Relaxed structures from a DFT study of these cases:
- interstitial C in Al8Mo3 (C2/m)
- interstitial C next to a vacancy of Al in Al8Mo3 (C2/m)
- off-center C on Mo's site in Al8Mo3 (C2/m)
- interstitial C next to a vacancy of Mo in Al8Mo3 (C2/m)

They can include metastable forms and reference structures, such as a clean host or a free molecule. Learned potentials proposed many of the starting structures, and made any amorphous part.

A periodic cell (Al160CMo60), relaxed in r2SCAN:
221
Lattice="-6.4852 9.0841 9.8463 6.4852 9.0841 -9.8463 -11.8624 9.0841 -9.8419" pbc="T T T"
Mo -6.892 18.168 -16.344
Al -5.036 16.354 -15.181
Al -3.029 14.539 -14.356
Al -7.612 16.356 -14.359
Al -7.612 19.981 -14.359
Mo -1.177 12.723 -13.199
Mo -5.756 14.54 -13.197
Mo -5.755 18.168 -13.197
Al -3.872 12.723 -12.577
Al -8.454 14.546 -12.576
Al -3.87 16.354 -12.58
Al -8.456 18.168 -12.579
Al -8.454 21.791 -12.576
Al -1.993 10.903 -11.615
Al -6.566 12.724 -11.61
Al -1.989 14.539 -11.61
Al -6.57 16.356 -11.609
Al -6.57 19.981 -11.609
Al -4.608 10.903 -10.733
Al -9.186 12.727 -10.729
Al -0.025 12.718 -10.732
Al -4.604 14.539 -10.728
Al -9.19 16.356 -10.727
Al -4.6 18.168 -10.725
Al -9.19 19.98 -10.727
Al -9.186 23.609 -10.729
Mo -2.693 9.084 -9.846
Mo -7.279 10.904 -9.85
Mo 1.893 10.9 -9.848
Mo -2.69 12.719 -9.842
Mo -7.271 14.539 -9.839
Mo -11.86 16.355 -9.837
Mo -2.677 16.354 -9.825
Mo -7.266 18.168 -9.833
Mo -11.86 19.981 -9.837
Mo -7.271 21.797 -9.839
Al -5.36 9.084 -8.959
Al 3.808 9.084 -8.972
Al -9.945 10.898 -8.963
Al -0.774 10.898 -8.958
Al -5.36 12.717 -8.955
Al -9.943 14.538 -8.953
Al -0.765 14.522 -8.963
Al -9.943 21.798 -8.953
Al -9.945 25.439 -8.963
Al -5.353 16.356 -8.947
Al -9.943 18.168 -8.949
Al -5.353 19.98 -8.947
Al -7.976 9.084 -8.081
Al 1.192 9.084 -8.08
Al -12.564 10.897 -8.085
Al -3.393 10.899 -8.076
Al -7.978 12.717 -8.075
Al 1.198 12.706 -8.083
Al -12.561 14.532 -8.073
Al -3.407 14.529 -8.08
Al -7.978 16.352 -8.071
Al -12.559 18.168 -8.062
Al -3.379 18.168 -8.068
Al -7.978 19.985 -8.071
Al -12.561 21.804 -8.073
Al -7.978 23.619 -8.075
Al -12.564 25.439 -8.085
Al -1.495 16.323 -7.156
Al -6.094 7.27 -7.112
Al 3.082 7.272 -7.119
Al -10.68 9.084 -7.11
Al -1.508 9.084 -7.11
Al -6.094 10.899 -7.112
Al 3.082 10.896 -7.119
Al -10.679 12.714 -7.112
Al -1.506 12.712 -7.117
Al -6.091 14.534 -7.101
Al -10.679 16.351 -7.106
Al -6.084 18.168 -7.099
Al -10.679 19.985 -7.106
Al -6.091 21.802 -7.101
Al -10.679 23.623 -7.112
Mo -8.794 7.27 -6.495
Mo 0.381 7.268 -6.489
Mo -4.207 9.084 -6.491
Mo -8.794 10.898 -6.495
Mo 0.381 10.901 -6.489
Mo -13.374 12.71 -6.492
Mo -4.206 12.717 -6.489
Mo -8.791 14.533 -6.488
Mo 0.39 14.521 -6.492
Mo -13.383 16.345 -6.483
Mo -4.174 16.361 -6.462
Mo -8.787 18.168 -6.485
Mo -13.383 19.991 -6.483
Mo -4.174 19.976 -6.462
Mo -8.791 21.803 -6.488
Mo -13.374 23.626 -6.492
Al -6.939 5.457 -5.332
Al 2.242 5.46 -5.338
Al -2.349 7.269 -5.332
Al -6.936 9.084 -5.332
Al 2.237 9.084 -5.337
Al -11.521 10.899 -5.334
Al -2.349 10.9 -5.332
Al -6.939 12.711 -5.332
Al 2.242 12.708 -5.338
Al -11.518 14.529 -5.334
Al -2.367 14.503 -5.325
Al -6.947 16.348 -5.326
Al -11.525 18.168 -5.329
Al -2.38 18.168 -5.303
Al -6.947 19.988 -5.326
Al -11.518 21.807 -5.334
Al -0.344 5.452 -4.506
Al -4.927 7.272 -4.509
Al -9.513 9.084 -4.511
Al -0.339 9.084 -4.512
Al -4.927 10.896 -4.509
Al -9.514 12.713 -4.51
Al -0.344 12.716 -4.506
Al -14.087 14.511 -4.507
Al -4.943 14.514 -4.502
Al -0.344 16.156 -4.503
Al -9.521 16.35 -4.505
Al -14.104 18.168 -4.504
Al -4.953 18.168 -4.484
Al -9.521 19.986 -4.505
Al -14.087 21.825 -4.507
Al -4.943 21.822 -4.502
Mo 1.513 3.642 -3.358
Mo -7.66 7.27 -3.351
Mo 1.518 7.269 -3.354
Mo -3.069 9.084 -3.356
Mo -7.66 10.898 -3.351
Mo 1.518 10.9 -3.354
Mo -12.242 12.712 -3.351
Mo -7.662 14.529 -3.352
Mo 1.513 14.527 -3.358
Mo -12.244 16.346 -3.353
Mo -7.666 18.168 -3.354
Mo -12.244 19.99 -3.353
Mo -3.075 5.462 -3.349
Mo -3.075 12.706 -3.349
Mo -3.126 16.314 -3.343
Mo -3.126 20.022 -3.343
Al -1.202 3.659 -2.679
Al -5.776 5.46 -2.729
Al -1.182 7.271 -2.733
Al -5.77 9.084 -2.73
Al -10.355 10.898 -2.734
Al -1.182 10.897 -2.733
Al -5.776 12.708 -2.729
Al -10.357 14.53 -2.73
Al -1.202 14.51 -2.679
Al -14.934 16.341 -2.734
Al -5.784 16.341 -2.722
Al -10.36 18.168 -2.731
Al -1.269 18.168 -2.728
Al -14.934 19.995 -2.734
Al -5.784 19.995 -2.722
Al 0.749 1.817 -1.763
Al -3.904 3.649 -1.764
Al 0.704 5.461 -1.763
Al -3.885 7.272 -1.768
Al -8.471 9.084 -1.762
Al 0.703 9.084 -1.767
Al -3.885 10.896 -1.767
Al -8.475 12.713 -1.764
Al 0.704 12.708 -1.763
Al -13.052 14.528 -1.764
Al -3.904 14.52 -1.764
Al -8.478 16.35 -1.768
Al 0.749 16.351 -1.763
Al -13.053 18.168 -1.769
Al -3.916 18.168 -1.779
Al -1.924 1.821 -0.898
Al -1.922 5.469 -0.876
Al -6.498 7.268 -0.884
Al -1.914 9.084 -0.888
Al -6.498 10.9 -0.884
Al -11.089 12.714 -0.882
Al -1.922 12.699 -0.876
Al -6.511 14.534 -0.885
Al -11.093 16.35 -0.887
Al -1.924 16.347 -0.898
Al -15.676 18.168 -0.9
Al -6.515 18.168 -0.888
Mo -0.001 3.634 -0.009
Mo -4.586 5.451 0.006
Mo -4.578 9.084 -0.013
Mo -9.162 10.898 0.021
Mo -4.586 12.717 0.006
Mo -9.175 14.534 0.004
Mo -0.001 14.534 -0.009
Mo -13.764 16.348 -0.004
Mo -4.592 16.352 -0.002
Mo -0.017 18.168 -0.035
Al -2.668 3.625 0.88
Al -2.668 7.277 0.892
Al -7.232 9.084 0.888
Al -2.668 10.892 0.892
Al -7.25 12.73 0.883
Al -11.845 14.535 0.891
Al -2.668 14.543 0.88
Al -7.259 16.354 0.888
Al -5.279 7.266 1.77
Al -5.279 10.902 1.77
Al -9.893 12.723 1.767
Al -5.287 14.547 1.763
Al -9.878 16.353 1.77
Al -3.395 5.428 2.708
Al -3.404 9.084 2.738
Al -7.98 10.93 2.691
Al -3.395 12.74 2.708
Al -7.992 14.541 2.729
Mo -6.064 9.084 3.399
Mo -6.095 12.731 3.354
Mo -10.691 14.535 3.358
Al -4.198 7.198 4.495
Al -4.198 10.971 4.495
Al -8.852 12.749 4.521
C -6.915 9.084 5.321
Al -6.829 11.096 5.343
Mo -4.954 9.084 6.4

A periodic cell (Al159CMo60), relaxed in r2SCAN:
220
Lattice="-6.4852 9.0841 9.8463 6.4852 9.0841 -9.8463 -11.8624 9.0841 -9.8419" pbc="T T T"
Mo -6.881 18.159 -16.332
Al -5.033 16.351 -15.19
Al -3.026 14.535 -14.359
Al -7.609 16.351 -14.361
Al -7.613 19.984 -14.359
Mo -1.172 12.713 -13.198
Mo -5.759 14.535 -13.199
Mo -5.759 18.168 -13.199
Al -3.873 12.717 -12.579
Al -8.459 14.535 -12.576
Al -3.871 16.351 -12.58
Al -8.459 18.168 -12.576
Al -8.464 21.805 -12.576
Al -1.988 10.899 -11.612
Al -6.573 12.717 -11.616
Al -1.982 14.533 -11.613
Al -6.571 16.351 -11.614
Al -6.573 19.986 -11.616
Al -4.608 10.898 -10.733
Al -9.192 12.717 -10.73
Al -0.018 12.715 -10.727
Al -4.605 14.534 -10.735
Al -9.193 16.351 -10.731
Al -4.605 18.169 -10.735
Al -9.192 19.986 -10.73
Al -9.203 23.62 -10.724
Mo -11.826 9.132 -9.824
Mo -2.695 9.087 -9.841
Mo -7.271 10.904 -9.844
Mo 1.886 10.917 -9.828
Mo -2.687 12.717 -9.844
Mo -7.274 14.534 -9.845
Mo -11.862 16.351 -9.839
Mo -2.687 16.351 -9.849
Mo -7.274 18.169 -9.845
Mo -7.271 21.799 -9.844
Mo -11.826 23.571 -9.824
Al 3.864 8.966 -9.03
Al -5.36 9.083 -8.956
Al -9.95 10.899 -8.956
Al -0.77 10.901 -8.95
Al -5.359 12.715 -8.963
Al -9.946 14.534 -8.955
Al -0.767 14.54 -8.956
Al -5.354 16.351 -8.961
Al -9.946 18.169 -8.955
Al -5.359 19.988 -8.963
Al -9.95 21.804 -8.956
Al -9.954 25.435 -8.966
Al -7.989 9.083 -8.08
Al -12.576 10.9 -8.074
Al -3.397 10.898 -8.079
Al -7.986 12.715 -8.081
Al 1.205 12.722 -8.063
Al -12.566 14.534 -8.072
Al -3.388 14.533 -8.085
Al -7.982 16.351 -8.081
Al -12.566 18.168 -8.072
Al -3.388 18.17 -8.085
Al -7.986 19.988 -8.081
Al -12.576 21.803 -8.074
Al -7.989 23.62 -8.08
Al -12.561 25.435 -8.125
Al 1.207 9.107 -8.031
Al -6.092 7.267 -7.112
Al 3.083 7.267 -7.123
Al -10.676 9.084 -7.128
Al -1.506 9.088 -7.1
Al -6.093 10.898 -7.115
Al 3.103 10.875 -7.147
Al -10.677 12.716 -7.109
Al -1.495 12.705 -7.132
Al -6.095 14.529 -7.126
Al -10.676 16.351 -7.11
Al -1.505 16.351 -7.092
Al -6.095 18.174 -7.126
Al -10.677 19.987 -7.109
Al -6.093 21.805 -7.115
Al -10.676 23.619 -7.128
Mo -8.782 7.267 -6.482
Mo 0.374 7.267 -6.465
Mo -4.203 9.086 -6.484
Mo -8.784 10.905 -6.483
Mo 0.382 10.91 -6.473
Mo -13.375 12.718 -6.482
Mo -4.203 12.715 -6.498
Mo -8.787 14.535 -6.487
Mo 0.386 14.533 -6.486
Mo -13.373 16.351 -6.482
Mo -4.203 16.351 -6.503
Mo -8.787 18.167 -6.487
Mo -13.375 19.984 -6.482
Mo -4.203 19.987 -6.498
Mo -8.784 21.798 -6.483
Mo -13.367 23.628 -6.486
Al -2.332 14.47 -5.376
Al -2.332 18.233 -5.376
Al 2.243 5.45 -5.33
Al -6.935 5.451 -5.334
Al -2.349 7.267 -5.328
Al -6.935 9.084 -5.334
Al 2.243 9.085 -5.33
Al -11.521 10.893 -5.336
Al -2.342 10.906 -5.333
Al -6.939 12.713 -5.337
Al 2.24 12.707 -5.337
Al -11.523 14.534 -5.331
Al -6.935 16.351 -5.349
Al -11.523 18.168 -5.331
Al -6.939 19.989 -5.337
Al -11.521 21.81 -5.336
Al -0.339 5.447 -4.502
Al -4.927 7.267 -4.506
Al -9.511 9.084 -4.513
Al -0.339 9.087 -4.502
Al -4.926 10.902 -4.509
Al -9.513 12.719 -4.509
Al -0.341 12.745 -4.482
Al -14.103 14.54 -4.503
Al -4.928 14.509 -4.546
Al -9.509 16.351 -4.508
Al -0.343 16.351 -4.5
Al -14.103 18.163 -4.503
Al -4.928 18.194 -4.546
Al -9.513 19.984 -4.509
Al -14.098 21.803 -4.513
Al -4.926 21.801 -4.509
Mo -3.097 16.351 -3.52
Mo 1.515 3.634 -3.356
Mo -7.656 7.267 -3.352
Mo 1.514 7.267 -3.353
Mo -7.657 10.905 -3.352
Mo 1.515 10.9 -3.356
Mo -12.245 12.72 -3.354
Mo -3.068 12.707 -3.373
Mo -12.244 16.351 -3.352
Mo -12.245 19.983 -3.354
Mo -3.068 19.996 -3.373
Mo -3.074 5.447 -3.349
Mo -3.074 9.088 -3.349
Mo -7.646 14.539 -3.349
Mo 1.509 14.544 -3.348
Mo -7.646 18.163 -3.349
Al -5.798 16.351 -2.751
Al -1.184 3.631 -2.725
Al -5.77 5.447 -2.728
Al -1.187 7.267 -2.73
Al -5.77 9.087 -2.728
Al -10.358 10.902 -2.733
Al -1.184 10.903 -2.725
Al -5.768 12.722 -2.727
Al -10.359 14.536 -2.728
Al -1.204 14.608 -2.656
Al -14.958 16.351 -2.715
Al -1.204 18.095 -2.656
Al -10.359 18.166 -2.728
Al -14.949 19.981 -2.73
Al -5.768 19.98 -2.727
Al 0.706 1.819 -1.77
Al -3.877 3.63 -1.758
Al 0.705 5.451 -1.765
Al -3.884 7.267 -1.764
Al -8.468 9.086 -1.767
Al 0.705 9.084 -1.765
Al -3.877 10.904 -1.758
Al -8.473 12.72 -1.765
Al 0.706 12.716 -1.77
Al -13.066 14.536 -1.766
Al -8.476 16.351 -1.756
Al -13.066 18.167 -1.766
Al -3.813 14.431 -1.726
C -3.839 16.351 -1.724
Al 0.628 16.351 -1.72
Al -3.813 18.272 -1.726
Al -1.899 1.804 -0.864
Al -1.916 5.453 -0.884
Al -6.503 7.267 -0.887
Al -1.916 9.082 -0.884
Al -6.504 10.904 -0.881
Al -11.093 12.72 -0.887
Al -1.899 12.731 -0.864
Al -6.522 14.526 -0.86
Al -11.096 16.351 -0.883
Al -15.688 18.167 -0.878
Al -6.522 18.176 -0.86
Mo -0.001 3.641 0.002
Mo -4.586 5.451 0.004
Mo -4.586 9.084 0.004
Mo -9.173 10.902 0.002
Mo -0.001 10.894 0.002
Mo -4.599 12.702 0.018
Mo -9.18 14.532 0.006
Mo -13.754 16.351 0.005
Mo -4.687 16.351 0.084
Al -2.621 14.653 0.816
Al -2.668 3.639 0.89
Al -2.67 7.267 0.892
Al -7.253 9.079 0.89
Al -2.668 10.895 0.89
Al -7.255 12.718 0.896
Al -11.845 14.536 0.891
Al -7.27 16.351 0.914
Al -5.291 7.267 1.772
Al -5.28 10.896 1.783
Al -9.882 12.721 1.767
Al -5.278 14.511 1.816
Al -9.88 16.351 1.775
Al -3.399 5.453 2.742
Al -3.399 9.081 2.742
Al -7.98 10.913 2.715
Al -3.382 12.743 2.699
Al -7.992 14.53 2.746
Mo -6.099 9.086 3.36
Mo -6.103 12.709 3.373
Mo -10.688 14.533 3.362
Al -4.253 7.267 4.523
Al -4.245 10.911 4.51
Al -8.827 12.713 4.513
Al -6.827 10.873 5.364
Mo -4.977 9.075 6.499

A periodic cell (Al159CMo60), relaxed in r2SCAN:
220
Lattice="-6.4852 9.0841 9.8463 6.4852 9.0841 -9.8463 -11.8624 9.0841 -9.8419" pbc="T T T"
Mo -6.884 18.163 -16.332
Al -5.031 16.351 -15.174
Al -7.61 16.351 -14.352
Al -7.61 19.972 -14.353
Al -3.024 14.535 -14.346
Mo -1.177 12.716 -13.199
Mo -5.754 14.538 -13.192
Mo -5.754 18.165 -13.192
Al -3.868 12.72 -12.569
Al -8.458 14.542 -12.57
Al -3.86 16.351 -12.57
Al -8.458 18.161 -12.57
Al -8.461 21.786 -12.569
Al -1.983 10.895 -11.616
Al -6.569 12.722 -11.606
Al -1.959 14.537 -11.586
Al -6.562 16.351 -11.601
Al -6.569 19.981 -11.606
Al -4.608 10.897 -10.734
Al -9.194 12.728 -10.722
Al -0.013 12.701 -10.734
Al -4.593 14.533 -10.722
Al -9.194 16.351 -10.722
Al -4.593 18.169 -10.722
Al -9.194 19.974 -10.722
Al -9.195 23.612 -10.731
Mo 1.902 10.874 -9.856
Mo -11.858 9.085 -9.844
Mo -7.278 10.902 -9.842
Mo -2.69 12.703 -9.844
Mo -7.268 14.538 -9.836
Mo -2.648 16.351 -9.8
Mo -7.268 18.165 -9.836
Mo -7.278 21.8 -9.842
Mo -11.858 23.618 -9.844
Al -5.363 9.079 -8.958
Al 3.821 9.074 -8.967
Al -9.945 10.905 -8.952
Al -0.77 10.878 -8.968
Al -5.357 12.713 -8.954
Al -5.357 19.989 -8.954
Al -9.945 21.798 -8.952
Al -9.941 25.435 -8.956
Al -9.956 14.54 -8.947
Al -0.714 14.509 -8.943
Al -5.342 16.351 -8.947
Al -9.956 18.163 -8.947
Al -7.98 9.084 -8.073
Al 1.199 9.072 -8.087
Al -12.566 10.899 -8.075
Al -3.403 10.885 -8.082
Al -7.982 12.721 -8.073
Al 1.206 12.693 -8.11
Al -12.61 14.543 -8.079
Al -3.378 14.512 -8.075
Al -7.983 16.351 -8.075
Al -12.61 18.16 -8.079
Al -3.378 18.191 -8.075
Al -7.982 19.982 -8.073
Al -12.566 21.804 -8.075
Al -7.98 23.618 -8.073
Al -12.559 25.435 -8.077
Al -1.52 16.351 -7.152
Al -6.094 7.267 -7.105
Al 3.089 7.267 -7.11
Al -10.674 9.084 -7.107
Al -1.505 9.076 -7.11
Al -6.095 10.895 -7.107
Al 3.089 10.883 -7.123
Al -10.686 12.723 -7.111
Al -1.518 12.664 -7.126
Al -6.083 14.534 -7.111
Al -10.698 16.351 -7.115
Al -6.083 18.168 -7.111
Al -10.686 19.98 -7.111
Al -6.095 21.808 -7.107
Al -10.674 23.618 -7.107
Mo -8.79 7.267 -6.485
Mo 0.386 7.267 -6.491
Mo -4.21 9.078 -6.488
Mo -8.791 10.902 -6.486
Mo 0.387 10.874 -6.497
Mo -13.379 12.708 -6.484
Mo -4.205 12.706 -6.486
Mo -8.793 14.538 -6.486
Mo -13.44 16.351 -6.489
Mo -4.173 16.351 -6.493
Mo -8.793 18.165 -6.486
Mo -13.379 19.994 -6.484
Mo -4.205 19.997 -6.486
Mo -8.791 21.8 -6.486
Mo -13.369 23.624 -6.486
Mo 0.372 14.42 -6.444
Al -6.937 5.455 -5.322
Al 2.236 5.455 -5.334
Al -2.357 7.267 -5.322
Al -6.937 9.079 -5.322
Al 2.236 9.079 -5.334
Al -11.521 10.9 -5.331
Al -2.361 10.876 -5.323
Al -6.937 12.716 -5.334
Al 2.249 12.672 -5.334
Al -11.542 14.534 -5.336
Al -2.34 14.478 -5.338
Al -6.94 16.351 -5.336
Al -11.542 18.169 -5.336
Al -2.34 18.224 -5.338
Al -6.937 19.987 -5.334
Al -11.521 21.803 -5.331
Al -0.341 5.459 -4.509
Al -4.931 7.267 -4.493
Al -9.509 9.084 -4.499
Al -0.341 9.076 -4.509
Al -4.934 10.886 -4.501
Al -9.517 12.717 -4.509
Al -0.349 12.659 -4.503
Al -14.117 14.508 -4.512
Al -4.917 14.531 -4.516
Al -9.524 16.351 -4.518
Al -0.344 16.351 -4.452
Al -14.117 18.194 -4.512
Al -4.917 18.172 -4.516
Al -9.517 19.986 -4.509
Al -14.095 21.815 -4.506
Al -4.934 21.817 -4.501
Mo -3.078 5.461 -3.352
Mo -3.078 9.074 -3.352
Mo -7.662 10.902 -3.352
Mo -12.249 12.715 -3.351
Mo -3.075 12.707 -3.353
Mo -7.661 14.539 -3.363
Mo 1.511 14.515 -3.356
Mo -12.263 16.351 -3.36
Mo -3.042 16.351 -3.375
Mo -7.661 18.164 -3.363
Mo -12.249 19.988 -3.351
Mo -3.075 19.996 -3.353
Mo 1.515 3.649 -3.345
Mo -7.661 7.267 -3.342
Mo 1.516 7.267 -3.35
Mo 1.515 10.886 -3.345
Al -1.194 3.655 -2.715
Al -5.771 5.457 -2.702
Al -1.193 7.267 -2.723
Al -5.771 9.077 -2.702
Al -10.353 10.899 -2.723
Al -1.194 10.88 -2.715
Al -5.77 12.721 -2.735
Al -10.366 14.536 -2.737
Al -1.178 14.508 -2.732
Al -14.953 16.351 -2.73
Al -5.768 16.351 -2.746
Al -10.366 18.166 -2.737
Al -1.178 18.194 -2.732
Al -14.946 20 -2.722
Al -5.77 19.982 -2.735
Al 0.702 1.83 -1.762
Al -3.881 3.638 -1.759
Al 0.694 5.458 -1.76
Al 0.694 9.076 -1.76
Al -3.881 10.896 -1.759
Al -8.469 12.724 -1.77
Al 0.702 12.704 -1.762
Al -13.063 14.533 -1.767
Al -3.875 14.54 -1.781
Al -8.474 16.351 -1.774
Al 0.726 16.351 -1.763
Al -13.063 18.17 -1.767
Al -3.875 18.163 -1.781
Al -3.89 7.267 -1.718
Al -8.444 9.082 -1.74
Al -1.919 1.817 -0.885
Al -1.935 5.468 -0.869
Al -1.935 9.067 -0.869
Al -6.498 10.918 -0.887
Al -11.093 12.722 -0.887
Al -1.919 12.718 -0.885
Al -6.5 14.544 -0.899
Al -11.098 16.351 -0.891
Al -1.903 16.351 -0.902
Al -15.68 18.175 -0.885
Al -6.5 18.159 -0.899
Al -6.457 7.267 -0.823
Mo -0.002 3.637 0.005
Mo -4.584 5.401 -0.021
Mo -0.005 7.267 0.01
Mo -4.584 9.133 -0.021
Mo -9.175 10.916 0.003
Mo -0.002 10.897 0.005
Mo -4.583 12.745 -0.01
Mo -9.179 14.542 -0.006
Mo -13.765 16.351 0
Mo -4.581 16.351 -0.014
Mo -9.179 18.16 -0.006
Al -2.674 3.624 0.883
Al -2.8 7.267 0.909
Al -7.199 9.109 0.904
Al -2.674 10.91 0.883
Al -7.256 12.741 0.879
Al -11.849 14.54 0.888
Al -2.664 14.545 0.879
Al -7.258 16.351 0.883
Al -5.279 10.926 1.737
Al -9.888 12.733 1.764
Al -5.287 14.546 1.759
Al -9.879 16.351 1.77
Al -3.459 5.432 2.696
Al -3.459 9.103 2.696
Al -8.003 10.955 2.72
Al -3.396 12.735 2.723
Al -7.99 14.543 2.737
Mo -6.098 12.745 3.349
C -6.05 7.267 3.362
Mo -6.113 9.198 3.402
Mo -10.696 14.54 3.358
Al -4.227 7.267 4.519
Al -4.236 10.946 4.512
Al -8.847 12.743 4.523
Al -6.834 10.96 5.344
Mo -4.974 9.104 6.491

A periodic cell (Al159CMo60), relaxed in r2SCAN:
220
Lattice="-6.4852 9.0841 9.8463 6.4852 9.0841 -9.8463 -11.8624 9.0841 -9.8419" pbc="T T T"
Mo -6.89 18.166 -16.337
Al -5.037 16.351 -15.182
Al -3.025 14.535 -14.362
Al -7.614 16.351 -14.359
Al -7.617 19.986 -14.357
Mo -1.172 12.715 -13.202
Mo -5.764 14.533 -13.206
Mo -5.764 18.17 -13.206
Al -3.874 12.716 -12.582
Al -8.458 14.535 -12.582
Al -3.869 16.351 -12.585
Al -8.458 18.167 -12.582
Al -8.459 21.799 -12.578
Al -1.986 10.906 -11.604
Al -6.574 12.724 -11.608
Al -1.968 14.517 -11.636
Al -6.574 16.351 -11.625
Al -6.574 19.979 -11.608
Al -4.599 14.528 -10.758
Al -4.599 18.175 -10.758
Al -4.609 10.916 -10.721
Al -9.19 12.722 -10.727
Al -0.025 12.753 -10.702
Al -9.188 16.351 -10.724
Al -9.19 19.981 -10.727
Al -9.191 23.617 -10.734
Mo -2.705 16.351 -9.95
Mo 1.9 10.898 -9.851
Mo -2.688 9.086 -9.84
Mo -7.271 10.908 -9.837
Mo -11.859 12.719 -9.842
Mo -2.687 12.716 -9.846
Mo -7.258 14.546 -9.825
Mo -11.856 16.351 -9.838
Mo -7.258 18.156 -9.825
Mo -11.859 19.984 -9.842
Mo -7.271 21.795 -9.837
Al -5.353 9.088 -8.957
Al 3.819 9.083 -8.962
Al -9.942 10.901 -8.957
Al -0.765 10.9 -8.961
Al -5.404 16.351 -8.963
Al -9.942 21.802 -8.957
Al -9.941 25.435 -8.96
Al -5.336 12.752 -8.938
Al -9.946 14.536 -8.949
Al -0.746 14.611 -8.905
Al -9.946 18.167 -8.949
Al -5.336 19.95 -8.938
Al -7.976 9.085 -8.079
Al 1.198 9.081 -8.083
Al -12.564 10.898 -8.079
Al -3.379 10.908 -8.068
Al -7.984 12.718 -8.073
Al 1.213 12.715 -8.073
Al -12.571 14.535 -8.072
Al -7.995 16.351 -8.054
C -3.489 16.351 -8.108
Al -12.571 18.168 -8.072
Al -7.984 19.985 -8.073
Al -12.564 21.805 -8.079
Al -7.976 23.618 -8.079
Al -12.562 25.435 -8.08
Al -3.215 14.45 -7.962
Al -3.215 18.253 -7.962
Al -6.088 7.267 -7.116
Al 3.086 7.267 -7.116
Al -10.677 9.082 -7.114
Al -1.501 9.083 -7.113
Al -6.09 10.903 -7.121
Al 3.089 10.896 -7.11
Al -10.681 12.715 -7.109
Al -1.457 12.707 -7.091
Al -6.12 14.514 -7.061
Al -10.685 16.351 -7.103
Al -6.12 18.189 -7.061
Al -10.681 19.988 -7.109
Al -6.09 21.799 -7.121
Al -10.677 23.62 -7.114
Mo -8.788 7.267 -6.494
Mo 0.386 7.267 -6.492
Mo -4.201 9.088 -6.489
Mo -8.791 10.899 -6.488
Mo 0.39 10.888 -6.49
Mo -13.371 12.712 -6.487
Mo -4.208 12.708 -6.46
Mo -8.799 14.527 -6.476
Mo 0.415 14.49 -6.47
Mo -13.371 16.351 -6.482
Mo -8.799 18.175 -6.476
Mo -13.371 19.991 -6.487
Mo -4.208 19.995 -6.46
Mo -8.791 21.804 -6.488
Mo -13.375 23.621 -6.491
Mo -4.31 16.351 -6.337
Al -6.931 5.448 -5.339
Al 2.239 5.454 -5.336
Al -2.348 7.267 -5.333
Al -6.931 9.086 -5.339
Al 2.239 9.081 -5.336
Al -11.525 10.898 -5.334
Al -2.348 10.891 -5.328
Al -6.954 12.689 -5.317
Al 2.233 12.723 -5.346
Al -11.528 14.531 -5.329
Al -2.3 14.558 -5.335
Al -6.971 16.351 -5.314
Al -2.3 18.144 -5.335
Al -11.528 18.172 -5.329
Al -6.954 20.014 -5.317
Al -11.525 21.805 -5.334
Al -0.324 16.351 -4.584
Al -0.337 5.454 -4.511
Al -4.927 7.267 -4.512
Al -9.51 9.084 -4.516
Al -0.337 9.081 -4.511
Al -4.928 10.896 -4.501
Al -9.524 12.717 -4.504
Al -0.333 12.705 -4.504
Al -4.936 14.442 -4.456
Al -14.103 14.533 -4.507
Al -9.536 16.351 -4.496
Al -14.103 18.17 -4.507
Al -4.936 18.26 -4.456
Al -9.524 19.986 -4.504
Al -14.102 21.801 -4.51
Al -4.928 21.807 -4.501
Mo 1.517 3.639 -3.353
Mo -3.069 5.452 -3.352
Mo -7.649 7.267 -3.374
Mo 1.519 7.267 -3.352
Mo -3.069 9.082 -3.352
Mo -7.657 10.903 -3.356
Mo 1.517 10.895 -3.353
Mo -3.071 12.716 -3.356
Mo 1.519 14.532 -3.351
Mo -3.084 16.351 -3.4
Mo -3.071 19.987 -3.356
Mo -12.248 12.713 -3.349
Mo -7.669 14.526 -3.344
Mo -12.246 16.351 -3.348
Mo -7.669 18.177 -3.344
Mo -12.248 19.989 -3.349
Al -5.781 16.351 -2.762
Al -1.181 3.642 -2.727
Al -5.766 5.452 -2.733
Al -1.181 7.267 -2.731
Al -5.766 9.083 -2.733
Al -10.359 10.903 -2.736
Al -1.181 10.893 -2.727
Al -5.784 12.692 -2.685
Al -10.364 14.527 -2.718
Al -1.173 14.539 -2.739
Al -14.945 16.351 -2.733
Al -10.364 18.176 -2.718
Al -1.173 18.164 -2.739
Al -14.945 19.988 -2.731
Al -5.784 20.011 -2.685
Al 0.709 1.819 -1.768
Al -3.88 3.64 -1.76
Al 0.706 5.453 -1.764
Al -3.884 7.267 -1.763
Al -8.454 9.102 -1.789
Al 0.706 9.082 -1.764
Al -3.88 10.894 -1.76
Al -8.472 12.713 -1.757
Al 0.709 12.716 -1.768
Al -13.058 14.531 -1.762
Al -3.875 14.536 -1.77
Al -8.481 16.351 -1.764
Al 0.706 16.351 -1.779
Al -13.058 18.172 -1.762
Al -3.875 18.167 -1.77
Al -1.914 1.815 -0.889
Al -1.917 5.458 -0.881
Al -6.503 7.267 -0.897
Al -1.917 9.077 -0.881
Al -6.51 10.866 -0.856
Al -11.094 12.703 -0.874
Al -1.914 12.719 -0.889
Al -6.504 14.544 -0.887
Al -11.094 16.351 -0.881
Al -1.919 16.351 -0.896
Al -15.677 18.169 -0.888
Al -6.504 18.158 -0.887
Mo -4.578 5.455 0.006
Mo -4.578 9.08 0.006
Mo -9.172 10.903 0
Mo -4.585 12.72 -0.005
Mo -9.174 14.532 0.006
Mo 0 14.536 -0.007
Mo -13.758 16.351 0.004
Mo -4.585 16.351 -0.007
Al -2.665 3.633 0.889
Al -2.68 7.267 0.9
Al -7.231 9.008 0.942
Al -2.665 10.901 0.889
Al -7.25 12.719 0.885
Al -11.838 14.53 0.89
Al -2.667 14.536 0.884
Al -7.258 16.351 0.89
Al -5.333 7.267 1.811
Al -5.272 10.904 1.773
Al -9.864 12.71 1.778
Al -5.288 14.537 1.763
Al -9.878 16.351 1.771
Al -3.408 5.448 2.738
Al -3.408 9.087 2.738
Al -3.397 12.723 2.736
Al -7.986 14.536 2.733
Al -7.942 10.911 2.755
Mo -6.071 9.129 3.376
Mo -6.095 12.731 3.356
Mo -10.686 14.531 3.357
Al -4.26 7.267 4.495
Al -4.252 10.896 4.5
Al -8.833 12.728 4.519
Al -6.818 10.913 5.342
Mo -4.966 9.087 6.495
Mo -6.485 9.083 9.84
